Simulation summary

When Al0.4375Ga0.5625As0.5Sb0.5/In0.5Al0.1875Ga0.3125As on InP(001) is calculated with HSE06 + spin-orbit coupling, the conduction band step from Al0.4375Ga0.5625As0.5Sb0.5 to In0.5Al0.1875Ga0.3125As is -0.712 eV, the valence band step from In0.5Al0.1875Ga0.3125As to Al0.4375Ga0.5625As0.5Sb0.5 is 0.300 eV, the calculated Eg(Al0.4375Ga0.5625As0.5Sb0.5) is 1.342 eV and the calculated Eg(In0.5Al0.1875Ga0.3125As) is 0.931 eV.
When a Ge/Ge0.03125Si0.96875 heterostructure, strained to Si0.4375Ge0.5625 (001) is calculated with HSE06 + spin-orbit coupling, the conduction band step from Ge to Ge0.03125Si0.96875 is -0.668 eV, the valence band step from Ge0.03125Si0.96875 to Ge is 0.737 eV, the calculated Eg(Ge) is 0.688 eV and the calculated Eg(Si0.96875Ge0.03125) is 0.757 eV.
We ran HSE06 + spin-orbit coupling on an InSb0.3125As0.6875/Ga0.125Al0.875Sb heterostructure, strained to InAs (110) and found that its conduction band step from InSb0.3125As0.6875 to Ga0.125Al0.875Sb is 1.143 eV, its valence band step from Ga0.125Al0.875Sb to InSb0.3125As0.6875 is 0.098 eV, its calculated Eg(InAs0.6875Sb0.3125) is 0.079 eV and its calculated Eg(Al0.875Ga0.125Sb) is 1.320 eV.
We ran HSE06 + spin-orbit coupling on InAs0.3125P0.6875/Al0.5Ga0.5Sb on AlAs0.125Sb0.875(001) and found that its conduction band step from InAs0.3125P0.6875 to Al0.5Ga0.5Sb is 0.970 eV, its valence band step from Al0.5Ga0.5Sb to InAs0.3125P0.6875 is -0.528 eV, its calculated Eg(InAs0.3125P0.6875) is 0.739 eV and its calculated Eg(Al0.5Ga0.5Sb) is 1.182 eV.
When a Cd0.5Hg0.5Te/Mg0.875Cd0.125Te heterostructure, strained to Cd0.25Mg0.75Te (110) is calculated with HSE06 + spin-orbit coupling, the conduction band step from Cd0.5Hg0.5Te to Mg0.875Cd0.125Te is 1.376 eV, the valence band step from Mg0.875Cd0.125Te to Cd0.5Hg0.5Te is 0.884 eV, the calculated Eg(Hg0.5Cd0.5Te) is 0.429 eV and the calculated Eg(Cd0.125Mg0.875Te) is 2.689 eV.
We ran HSE06 + spin-orbit coupling on Si0.84375Ge0.15625/Si0.875Ge0.03125Sn0.09375 on Si(001) and found that its conduction band step from Si0.84375Ge0.15625 to Si0.875Ge0.03125Sn0.09375 is -0.061 eV, its valence band step from Si0.875Ge0.03125Sn0.09375 to Si0.84375Ge0.15625 is -0.262 eV, its calculated Eg(Si0.84375Ge0.15625) is 1.001 eV and its calculated Eg(Si0.875Ge0.03125Sn0.09375) is 0.678 eV.
We ran HSE06 + spin-orbit coupling on a Cd0.0625Zn0.9375Te/Mg0.75Hg0.25Se heterostructure, strained to ZnSe0.0625Te0.9375 (001) and found that its conduction band step from Cd0.0625Zn0.9375Te to Mg0.75Hg0.25Se is -0.961 eV, its valence band step from Mg0.75Hg0.25Se to Cd0.0625Zn0.9375Te is 1.180 eV, its calculated Eg(Zn0.9375Cd0.0625Te) is 1.919 eV and its calculated Eg(Hg0.25Mg0.75Se) is 2.138 eV.
We ran HSE06 + spin-orbit coupling on an InAs/CdTe0.0625Se0.9375 heterostructure, strained to InAs (110) (remark: this method failed a lab check: barrier for electrons) and found that its conduction band step from InAs to CdTe0.0625Se0.9375 is 0.316 eV.
We ran HSE06 + spin-orbit coupling on a MgTe0.125S0.875/Cd0.875Mg0.125S0.8125Te0.1875 heterostructure, strained to InP (001) and found that its conduction band step from MgTe0.125S0.875 to Cd0.875Mg0.125S0.8125Te0.1875 is -1.197 eV, its valence band step from Cd0.875Mg0.125S0.8125Te0.1875 to MgTe0.125S0.875 is -0.423 eV, its calculated Eg(MgS0.875Te0.125) is 3.386 eV and its calculated Eg(Cd0.875Mg0.125S0.8125Te0.1875) is 1.766 eV.
When an Al0.9375Ga0.0625As0.75Sb0.25/In0.375Ga0.625As0.5625Sb0.4375 heterostructure, strained to InP (001) is calculated with HSE06 + spin-orbit coupling, the conduction band step from Al0.9375Ga0.0625As0.75Sb0.25 to In0.375Ga0.625As0.5625Sb0.4375 is -0.432 eV, the valence band step from In0.375Ga0.625As0.5625Sb0.4375 to Al0.9375Ga0.0625As0.75Sb0.25 is -0.651 eV, the calculated Eg(Al0.9375Ga0.0625As0.75Sb0.25) is 1.506 eV and the calculated Eg(In0.375Ga0.625As0.5625Sb0.4375) is 0.423 eV.
We ran a dielectric-dependent hybrid + spin-orbit coupling on a β-In0.5Al0.5GaO3/β-In0.25Al0.75GaO3 heterostructure, strained to β-In0.25Al0.75GaO3 (010) and found that its conduction band step from β-In0.5Al0.5GaO3 to β-In0.25Al0.75GaO3 is 0.636 eV, its calculated Eg(β-In0.5Al0.5GaO3) is 4.700 eV and its calculated Eg(β-In0.25Al0.75GaO3) is 5.548 eV.
When CdS0.4375Se0.3125Te0.25/GaSb on GaSb(110) is calculated with HSE06 + spin-orbit coupling (remark: this method failed a lab check: barrier for electrons), the conduction band step from CdS0.4375Se0.3125Te0.25 to GaSb is 0.568 eV.
When β-Al1.5Ga0.5O3/β-Al0.75Ga1.25O3 on β-Al1.5Ga0.5O3(001) is calculated with a dielectric-dependent hybrid + spin-orbit coupling, the conduction band step from β-Al1.5Ga0.5O3 to β-Al0.75Ga1.25O3 is -0.744 eV, the calculated Eg(β-Al1.5Ga0.5O3) is 7.041 eV and the calculated Eg(β-Al0.75Ga1.25O3) is 6.108 eV.
When an Al0.3125Ga0.6875As0.5625Sb0.4375/Al0.3125In0.6875As heterostructure, strained to GaAs0.375Sb0.625 (001) is calculated with HSE06 + spin-orbit coupling, the conduction band step from Al0.3125Ga0.6875As0.5625Sb0.4375 to Al0.3125In0.6875As is -0.400 eV, the valence band step from Al0.3125In0.6875As to Al0.3125Ga0.6875As0.5625Sb0.4375 is 0.360 eV, the calculated Eg(Al0.3125Ga0.6875As0.5625Sb0.4375) is 1.026 eV and the calculated Eg(In0.6875Al0.3125As) is 0.987 eV.
When a β-Al1.5In0.25Ga0.25O3/β-Ga0.75Al1.25O3 heterostructure, strained to β-Ga0.75Al1.25O3 (001) is calculated with a dielectric-dependent hybrid + spin-orbit coupling, the conduction band step from β-Al1.5In0.25Ga0.25O3 to β-Ga0.75Al1.25O3 is 0.320 eV, the calculated Eg(β-Al1.5In0.25Ga0.25O3) is 6.400 eV and the calculated Eg(β-Ga0.75Al1.25O3) is 6.701 eV.
When PbZrO3/Sr0.5Pb0.5HfO3 on PbZrO3(001) is calculated with a dielectric-dependent hybrid + spin-orbit coupling (remark: this method failed a lab check: barrier for electrons), the conduction band step from PbZrO3 to Sr0.5Pb0.5HfO3 is 0.793 eV.